lithium nickel tin oxide LiNiSnO4 (space group Imma, orthorhombic)
functional: r²SCAN+U
heat of formation: -1.67 eV atom⁻¹

Sb8Se3 (space group R-3m, rhombohedral)
functional: rev-vdW-DF2
heat of formation: -0.11 eV atom⁻¹

BaMg2Si2O7 (space group C2/c)
functional: DFT (r2SCAN)
heat of formation: -3.15 eV atom⁻¹

delafossite AgScO2 (space group R-3m, rhombohedral)
functional: r²SCAN+rVV10
heat of formation: -2.53 eV atom⁻¹

Hg3AsBr3 (space group Pnma, orthorhombic)
functional: r²SCAN+rVV10
heat of formation: -0.41 eV atom⁻¹

niobium boride Nb2B3 (space group Cmcm, orthorhombic)
functional: DFT (r2SCAN)
heat of formation: -0.82 eV atom⁻¹

Ag2SnTeSe2 (space group Cmc2_1, orthorhombic)
functional: r²SCAN+rVV10
heat of formation: -0.20 eV atom⁻¹

Hf2CS MAX phase
functional: DFT (r2SCAN)
heat of formation: -1.50 eV atom⁻¹